Simulation summary

| Compound | Space group | Theory | Result | expt. |
|---|---|---|---|---|
| NaClO3 (sodium chlorate) | R3m | r2SCAN, of the electrons alone, at long wavelengths | refractive index 1.539; birefringence δ 0.119 | NaClO3 (cubic, P213): refractive index 1.515 (at 589 nm, 293 K) |
| ordered Sn0.5Ge0.5I2 | P2/m | r2SCAN meta-GGA | average electron effective mass 0.35 m₀ | - |
| CdBa2 | I4/mmm | r2SCAN+rVV10 | density 4.66 g/cm3; formation energy with respect to competing phases -10 meV atom⁻¹; cohesive energy (E_coh) 2.18 eV/atom; electronic DOS g(EF) 1.04 per eV per atom | - |
| GaZnCu2 | Pnma | r2SCAN meta-GGA | cell volume per atom 13 Å3/atom | - |